Within PBEsol ΔSCF on r²SCAN geometries, an N atom (bonded to 4 Ta at 2.02 to 2.15 Å; 2.7 Å from the defect's centre; 0.4 Å into the electrode from the electrode's outer plane) at interstitial N (1.6 Å into the amorphous HfO2 from the electrode's outer plane) in a stack of amorphous HfO2 between TaN(001) electrodes with 4.8 more O per nm² (remark: atoms' shifts narrowly missed their lab check; one small model of the interface; the stack has a lower, rebuilt form; includes a wider rearrangement of the stack) is found to have a N 1s core-electron binding energy (CEBE) from the Fermi level, with one-line calibration to experiment of 396.73 eV, a N 1s core-level shift (CLS) referenced to the mean binding energy within the electrode in the absence of the defect of -1.57 eV, an initial-state part of ΔE$_B$(N 1s) w.r.t. the mean E$_B$ of interior electrode sites with the defect absent of -1.79 eV and a ΔE$_B$(N 1s), final-state component, with zero at the mean line inside the electrode of the defect-free stack of 0.22 eV. An N atom (in C16H40N4Ta; bonded to H, 2 C and Ta; donating an H bond to O) of reacted Ta(NtBu)(NEt2)3 (turned into C16H40N4Ta (with H from the slab, on O)) on OH-terminated m-HfO$_2$($\bar{1}$11) (terminal OH: 2.3 nm⁻², bridging OH: 2.3 nm⁻²) (coverage 0.57 per nm²) was studied in PBEsol ΔSCF on r²SCAN+rVV10 geometries (remark: its lab check passed, but had no case like this; other products may be lower), where its binding energy E$_b$ of the nitrogen 1s level with respect to the vacuum level of the surface without adsorbates (calibrated to one measured line) equals 404.47 eV. An N atom (bonded to 2 C, and to In of the surface) of intact adsorbed pyridine on uncovered (111) face of In$_2$O$_3$ in its bixbyite form (coverage 0.56 per nm²) was studied in r²SCAN ΔSCF on r²SCAN+rVV10 geometries, where its binding energy E$_b$ of the nitrogen 1s level with respect to the vacuum level of the surface without adsorbates (calibrated to one measured line) equals 405.11 eV. Within LAK ΔSCF on r²SCAN geometries, the mean line of the regular N atoms inside the electrode in a stack of amorphous Ta2O5 between TiN(001) electrodes (remark: one small model of the interface) is found to have a N 1s core-electron binding energy (CEBE) from the Fermi level, with one-line calibration to experiment of 397.10 eV.